{"compound": "In2Ga2P3As", "space_group": "P3m1", "system": "(11-20) surface, 10.1 Å film", "method": "GGA-PBEsol", "EA [eV]": 3.9}
{"compound": "orthorhombic Na1 O1", "space_group": "No. 71", "system": "(010) slab, film 12.1 angstroms in thickness", "method": "GGA-PBEsol", "EA [eV]": 2.3}
{"compound": "Ca1 H1 I1", "system": "two-dimensional crystal", "method": "HSE12", "EA [eV]": 2.2}
{"compound": "orthorhombic F6 Pb1 Zr1", "space_group": "No. 67", "system": "(110) slab, film 15.6 angstroms in thickness", "method": "vdW-DF3-opt1", "EA [eV]": 3.5}
{"compound": "MgZn2Te3", "space_group": "I-4m2", "system": "(100) surface, 10.9 Å film", "method": "r2SCAN+D4", "EA [eV]": 3.2}
{"compound": "double perovskite Ca2FeOsO6", "system": "(010) slab, film 11.0 angstroms in thickness", "method": "HSE", "remark": "doubtful", "EA [eV]": 4.2}
{"compound": "K2CdGeSe4", "space_group": "I-42m", "system": "(001) surface, 10.2 Å film", "method": "GGA-PBEsol", "EA [eV]": 5.2}
{"compound": "orthorhombic I3 Rb1", "space_group": "No. 62", "system": "(010) slab, film 13.1 angstroms in thickness", "method": "HISS", "EA [eV]": 3.7}
{"compound": "HfO2", "space_group": "P42/nmc", "system": "(101) surface, 8.8 Å film", "method": "HSE", "EA [eV]": 1.8, "experiment": "HfO2 (phase not stated): electron affinity 2.7 eV"}
{"compound": "orthorhombic ordered In0.4Al0.6Sb", "space_group": "No. 44", "system": "(100) slab, film 8.9 angstroms in thickness", "method": "HSE", "EA [eV]": 3.8}
{"compound": "trigonal Cl6 Cs1 Mg1 Tl1", "space_group": "No. 149", "system": "(11-20) slab, film 9.9 angstroms in thickness", "method": "HISS+SOC", "EA [eV]": 4.7}
{"compound": "BaV2F6", "space_group": "P-31m", "system": "(11-20) surface, 8.3 Å film", "method": "HISS", "remark": "not the ground state", "EA [eV]": 1.6}
{"compound": "tetragonal ordered In0.2Al0.8Sb", "space_group": "No. 82", "system": "(100) slab, film 19.7 angstroms in thickness", "method": "GGA-PBEsol", "EA [eV]": 4.2}
{"compound": "Ga3TeSeS", "system": "Al substituting for Ga (next to 1 Ga and 3 Se) in a sheet, 1 in 18", "method": "HISS+SOC", "remark": "doubtful", "EA [eV]": 3.3}
{"compound": "orthorhombic Po2 Rb3 Se2 Ta1", "space_group": "No. 42", "system": "(110) slab, film 21.2 angstroms in thickness", "method": "HSE12", "EA [eV]": 2.9}
{"compound": "Ba4AsSe2", "space_group": "Cmcm", "system": "(110) surface, 8.7 Å film", "method": "HSE", "EA [eV]": 1.9}